{"formula": "Rh5B4", "sg": "P63/mmc", "case": "r2SCAN structure", "xc": "r2SCAN+SOC", "areal ballistic conductance for transport normal to the (0001) plane [×10¹⁵ S/m²]": 0.460, "areal ballistic conductance for transport normal to the (10-10) plane [×10¹⁵ S/m²]": 0.444, "areal ballistic conductance for transport normal to the (11-20) plane [×10¹⁵ S/m²]": 0.453, "areal ballistic conductance for transport normal to the (10-11) plane [×10¹⁵ S/m²]": 0.446}
{"formula": "BaPd", "sg": "Cmcm, no. 63", "case": "r2SCAN-optimized geometry with lattice parameters a < c < b", "xc": "HSE", "remark": "this method found a gap on its coarse mesh, which may be false", "areal ballistic conductance for transport normal to the (001) plane [×10¹⁵ S/m²]": 0.0944, "areal ballistic conductance for transport normal to the (100) plane [×10¹⁵ S/m²]": 0.0514, "areal ballistic conductance for transport normal to the (010) plane [×10¹⁵ S/m²]": 0.0592, "areal ballistic conductance for transport normal to the (110) plane [×10¹⁵ S/m²]": 0.0534, "areal ballistic conductance for transport normal to the (101) plane [×10¹⁵ S/m²]": 0.0813, "areal ballistic conductance for transport normal to the (011) plane [×10¹⁵ S/m²]": 0.0934}
{"formula": "filled skutterudite SrRu4Sb12", "case": "r2SCAN lattice parameters and atomic positions", "xc": "LAK", "areal ballistic conductance for transport normal to the (001) plane [×10¹⁵ S/m²]": 0.130, "areal ballistic conductance for transport normal to the (110) plane [×10¹⁵ S/m²]": 0.135, "areal ballistic conductance for transport normal to the (111) plane [×10¹⁵ S/m²]": 0.138}
{"formula": "HfCd", "sg": "P4/nmm, no. 129", "case": "r2SCAN lattice parameters and atomic positions", "xc": "HSE", "areal ballistic conductance for transport normal to the (001) plane [×10¹⁵ S/m²]": 0.349, "areal ballistic conductance for transport normal to the (100) plane [×10¹⁵ S/m²]": 0.435, "areal ballistic conductance for transport normal to the (110) plane [×10¹⁵ S/m²]": 0.474, "areal ballistic conductance for transport normal to the (101) plane [×10¹⁵ S/m²]": 0.436, "areal ballistic conductance for transport normal to the (111) plane [×10¹⁵ S/m²]": 0.477}
{"formula": "ScOs3B4", "sg": "Cmcm", "case": "r2SCAN structure, axes a < c < b", "xc": "LAK", "areal ballistic conductance for transport normal to the (001) plane [×10¹⁵ S/m²]": 0.318, "areal ballistic conductance for transport normal to the (100) plane [×10¹⁵ S/m²]": 0.288, "areal ballistic conductance for transport normal to the (010) plane [×10¹⁵ S/m²]": 0.0611, "areal ballistic conductance for transport normal to the (110) plane [×10¹⁵ S/m²]": 0.280, "areal ballistic conductance for transport normal to the (101) plane [×10¹⁵ S/m²]": 0.296, "areal ballistic conductance for transport normal to the (011) plane [×10¹⁵ S/m²]": 0.253}
{"formula": "Ni2Ge", "sg": "P63/mmc, no. 194", "case": "r2SCAN lattice parameters and atomic positions", "xc": "HSE", "remark": "the lattice has imaginary phonons at 295 K in one or more functionals", "areal ballistic conductance for transport normal to the (0001) plane [×10¹⁵ S/m²]": 0.825, "areal ballistic conductance for transport normal to the (10-10) plane [×10¹⁵ S/m²]": 0.935, "areal ballistic conductance for transport normal to the (11-20) plane [×10¹⁵ S/m²]": 0.911, "areal ballistic conductance for transport normal to the (10-11) plane [×10¹⁵ S/m²]": 0.903}
{"formula": "YRhSn", "sg": "P-62m", "case": "r2SCAN structure", "xc": "HSE", "areal ballistic conductance for transport normal to the (0001) plane [×10¹⁵ S/m²]": 0.445, "areal ballistic conductance for transport normal to the (10-10) plane [×10¹⁵ S/m²]": 0.293, "areal ballistic conductance for transport normal to the (11-20) plane [×10¹⁵ S/m²]": 0.297, "areal ballistic conductance for transport normal to the (10-11) plane [×10¹⁵ S/m²]": 0.418}
{"formula": "La3Pt4Zn4", "sg": "Immm, no. 71", "case": "relaxed using the r2SCAN functional, a the shortest axis and c the longest", "xc": "r2SCAN+SOC", "areal ballistic conductance for transport normal to the (001) plane [×10¹⁵ S/m²]": 0.251, "areal ballistic conductance for transport normal to the (100) plane [×10¹⁵ S/m²]": 0.435, "areal ballistic conductance for transport normal to the (010) plane [×10¹⁵ S/m²]": 0.322, "areal ballistic conductance for transport normal to the (110) plane [×10¹⁵ S/m²]": 0.431, "areal ballistic conductance for transport normal to the (101) plane [×10¹⁵ S/m²]": 0.425, "areal ballistic conductance for transport normal to the (011) plane [×10¹⁵ S/m²]": 0.306}
{"formula": "delta′-NbN", "sg": "P63/mmc, no. 194", "case": "r2SCAN lattice parameters and atomic positions", "xc": "LAK", "areal ballistic conductance for transport normal to the (0001) plane [×10¹⁵ S/m²]": 0.302, "areal ballistic conductance for transport normal to the (10-10) plane [×10¹⁵ S/m²]": 0.242, "areal ballistic conductance for transport normal to the (11-20) plane [×10¹⁵ S/m²]": 0.248, "areal ballistic conductance for transport normal to the (10-11) plane [×10¹⁵ S/m²]": 0.262}
{"formula": "TiOsGe", "sg": "Ima2, no. 46", "case": "r2SCAN-relaxed structure, c < a < b", "xc": "r2SCAN+SOC", "areal ballistic conductance for transport normal to the (111) plane [×10¹⁵ S/m²]": 0.163}
{"formula": "PtPb2", "sg": "I4/mcm, no. 140", "case": "r2SCAN lattice parameters and atomic positions", "xc": "HSE", "areal ballistic conductance for transport normal to the (001) plane [×10¹⁵ S/m²]": 0.461, "areal ballistic conductance for transport normal to the (100) plane [×10¹⁵ S/m²]": 0.609, "areal ballistic conductance for transport normal to the (110) plane [×10¹⁵ S/m²]": 0.606, "areal ballistic conductance for transport normal to the (101) plane [×10¹⁵ S/m²]": 0.526, "areal ballistic conductance for transport normal to the (111) plane [×10¹⁵ S/m²]": 0.548}
{"formula": "ZrBe2", "sg": "P6/mmm", "xc": "HSE", "remark": "not checked against measurements; the lattice has imaginary phonons at 295 K in one or more functionals", "areal ballistic conductance for transport normal to the (0001) plane [×10¹⁵ S/m²]": 0.911, "areal ballistic conductance for transport normal to the (10-10) plane [×10¹⁵ S/m²]": 0.656, "areal ballistic conductance for transport normal to the (11-20) plane [×10¹⁵ S/m²]": 0.671, "areal ballistic conductance for transport normal to the (10-11) plane [×10¹⁵ S/m²]": 0.827, "average Sharvin conductance per unit area over all plane orientations [×10¹⁵ S/m²]": 0.768}
{"formula": "D011 Al3Ni", "case": "r2SCAN-relaxed structure, c < a < b", "xc": "LAK", "areal ballistic conductance for transport normal to the (001) plane [×10¹⁵ S/m²]": 0.475, "areal ballistic conductance for transport normal to the (100) plane [×10¹⁵ S/m²]": 0.426, "areal ballistic conductance for transport normal to the (010) plane [×10¹⁵ S/m²]": 0.537, "areal ballistic conductance for transport normal to the (110) plane [×10¹⁵ S/m²]": 0.492, "areal ballistic conductance for transport normal to the (101) plane [×10¹⁵ S/m²]": 0.458, "areal ballistic conductance for transport normal to the (011) plane [×10¹⁵ S/m²]": 0.488}
{"formula": "TiCuSi", "sg": "Pnma, no. 62", "case": "r2SCAN-relaxed structure, b < a < c", "xc": "HSE", "areal ballistic conductance for transport normal to the (111) plane [×10¹⁵ S/m²]": 0.377}
{"formula": "Nb3Sb", "sg": "Pm-3n, no. 223", "case": "r2SCAN lattice parameters and atomic positions", "xc": "r2SCAN+SOC", "areal ballistic conductance for transport normal to the (001) plane [×10¹⁵ S/m²]": 0.214, "areal ballistic conductance for transport normal to the (110) plane [×10¹⁵ S/m²]": 0.222, "areal ballistic conductance for transport normal to the (111) plane [×10¹⁵ S/m²]": 0.230}
{"formula": "Rb3Au7", "sg": "Cmmm, no. 65", "case": "r2SCAN-optimized geometry with lattice parameters a < c < b", "xc": "r2SCAN+SOC", "areal ballistic conductance for transport normal to the (001) plane [×10¹⁵ S/m²]": 0.283, "areal ballistic conductance for transport normal to the (100) plane [×10¹⁵ S/m²]": 0.121, "areal ballistic conductance for transport normal to the (010) plane [×10¹⁵ S/m²]": 0.156, "areal ballistic conductance for transport normal to the (110) plane [×10¹⁵ S/m²]": 0.136, "areal ballistic conductance for transport normal to the (101) plane [×10¹⁵ S/m²]": 0.211, "areal ballistic conductance for transport normal to the (011) plane [×10¹⁵ S/m²]": 0.256}
{"formula": "YPt2In", "sg": "P63/mmc, no. 194", "case": "r2SCAN lattice parameters and atomic positions", "xc": "r2SCAN+SOC", "areal ballistic conductance for transport normal to the (0001) plane [×10¹⁵ S/m²]": 0.393, "areal ballistic conductance for transport normal to the (10-10) plane [×10¹⁵ S/m²]": 0.548, "areal ballistic conductance for transport normal to the (11-20) plane [×10¹⁵ S/m²]": 0.546, "areal ballistic conductance for transport normal to the (10-11) plane [×10¹⁵ S/m²]": 0.537}
{"formula": "Ti2ReB2", "sg": "P4/mbm, no. 127", "case": "r2SCAN lattice parameters and atomic positions", "xc": "HSE", "areal ballistic conductance for transport normal to the (001) plane [×10¹⁵ S/m²]": 0.567, "areal ballistic conductance for transport normal to the (100) plane [×10¹⁵ S/m²]": 0.306, "areal ballistic conductance for transport normal to the (110) plane [×10¹⁵ S/m²]": 0.289, "areal ballistic conductance for transport normal to the (101) plane [×10¹⁵ S/m²]": 0.507, "areal ballistic conductance for transport normal to the (111) plane [×10¹⁵ S/m²]": 0.465}
{"formula": "Ni2B", "sg": "I4/mcm, no. 140", "xc": "LAK", "remark": "not checked against measurements", "areal ballistic conductance for transport normal to the (001) plane [×10¹⁵ S/m²]": 1.10, "areal ballistic conductance for transport normal to the (100) plane [×10¹⁵ S/m²]": 0.814, "areal ballistic conductance for transport normal to the (110) plane [×10¹⁵ S/m²]": 0.876, "areal ballistic conductance for transport normal to the (101) plane [×10¹⁵ S/m²]": 1.04, "areal ballistic conductance for transport normal to the (111) plane [×10¹⁵ S/m²]": 1.02, "average Sharvin conductance per unit area over all plane orientations [×10¹⁵ S/m²]": 0.967}
{"formula": "CaPdSn2", "sg": "Cmcm, no. 63", "case": "r2SCAN-optimized geometry with lattice parameters a < c < b", "xc": "r2SCAN+SOC", "areal ballistic conductance for transport normal to the (001) plane [×10¹⁵ S/m²]": 0.419, "areal ballistic conductance for transport normal to the (100) plane [×10¹⁵ S/m²]": 0.354, "areal ballistic conductance for transport normal to the (010) plane [×10¹⁵ S/m²]": 0.368, "areal ballistic conductance for transport normal to the (110) plane [×10¹⁵ S/m²]": 0.369, "areal ballistic conductance for transport normal to the (101) plane [×10¹⁵ S/m²]": 0.405, "areal ballistic conductance for transport normal to the (011) plane [×10¹⁵ S/m²]": 0.443}
{"formula": "SrIn4", "sg": "I4/mmm, no. 139", "case": "r2SCAN lattice parameters and atomic positions", "xc": "GGA-PBEsol", "areal ballistic conductance for transport normal to the (001) plane [×10¹⁵ S/m²]": 0.179, "areal ballistic conductance for transport normal to the (100) plane [×10¹⁵ S/m²]": 0.321, "areal ballistic conductance for transport normal to the (110) plane [×10¹⁵ S/m²]": 0.312, "areal ballistic conductance for transport normal to the (101) plane [×10¹⁵ S/m²]": 0.306, "areal ballistic conductance for transport normal to the (111) plane [×10¹⁵ S/m²]": 0.303}
{"formula": "Al5Mo", "sg": "R-3c, no. 167", "xc": "RPBE", "remark": "not checked against measurements", "areal ballistic conductance for transport normal to the (0001) plane [×10¹⁵ S/m²]": 0.367, "areal ballistic conductance for transport normal to the (10-10) plane [×10¹⁵ S/m²]": 0.335, "areal ballistic conductance for transport normal to the (11-20) plane [×10¹⁵ S/m²]": 0.330, "areal ballistic conductance for transport normal to the (10-11) plane [×10¹⁵ S/m²]": 0.336, "average Sharvin conductance per unit area over all plane orientations [×10¹⁵ S/m²]": 0.340}
{"formula": "CsC8", "sg": "P6/mmm, no. 191", "case": "r2SCAN lattice parameters and atomic positions", "xc": "LAK", "areal ballistic conductance for transport normal to the (0001) plane [×10¹⁵ S/m²]": 0.0730, "areal ballistic conductance for transport normal to the (10-10) plane [×10¹⁵ S/m²]": 0.403, "areal ballistic conductance for transport normal to the (11-20) plane [×10¹⁵ S/m²]": 0.419, "areal ballistic conductance for transport normal to the (10-11) plane [×10¹⁵ S/m²]": 0.334}
{"formula": "LuTe3", "sg": "Cmcm, no. 63", "case": "r2SCAN-optimized geometry with lattice parameters a < c < b", "xc": "HSE", "remark": "without dispersion, so weakly bound layers or chains may lie too far apart", "areal ballistic conductance for transport normal to the (001) plane [×10¹⁵ S/m²]": 0.502, "areal ballistic conductance for transport normal to the (100) plane [×10¹⁵ S/m²]": 0.501, "areal ballistic conductance for transport normal to the (010) plane [×10¹⁵ S/m²]": 0.0222, "areal ballistic conductance for transport normal to the (110) plane [×10¹⁵ S/m²]": 0.495, "areal ballistic conductance for transport normal to the (101) plane [×10¹⁵ S/m²]": 0.419, "areal ballistic conductance for transport normal to the (011) plane [×10¹⁵ S/m²]": 0.495}